First-principles data

HSE06 on r²SCAN geometries gives an O atom (neighbours Zn at 1.96 Å (which has 4 O), Zn at 1.97 Å (3 O), Ga at 2.11 Å (5 O), In at 2.19 Å (6 O); 3.38 Å from the defect) at an O vacancy holding one H (charge -1; as H on metal; the missing O was bonded to 1 In, 1 Ga and 2 Zn; nearest metals Ga at 1.9 Å, Zn at 2.1 Å, In at 2.3 Å, Ga at 2.4 Å and Zn at 2.5 Å) in a-InGaZnO4 obtained at a quenching rate of 270 K ps⁻¹ (remark: such values missed their lab check; a learned potential made the glass; metals trap two of the electrons, and in HSE06 such forms are almost never as stable as charge +1) a ¹⁷O quadrupolar coupling constant C_Q of 2.19 MHz and an EFG tensor asymmetry of 0.58.
LAK on r²SCAN geometries gives an O atom (bonded to 1 In and 2 Ga; to 1 In, 2 Ga and 1 Zn without the defect; 2.93 Å from the defect) at an O vacancy holding one H (charge -1; as H on metal; the missing O was bonded to 1 Ga and 3 Zn; nearest metals Zn at 1.4 Å, Zn at 1.4 Å, Zn at 1.6 Å, Zn at 3.4 Å and Zn at 3.4 Å) in a-In–Ga–Zn–O with cation ratio In:Ga:Zn = 1:3:6 (remark: such values missed their lab check; a learned potential made the glass; metals trap two of the electrons, and in HSE06 such forms are almost never as stable as charge +1) a ¹⁷O quadrupolar coupling constant C_Q of 3.55 MHz.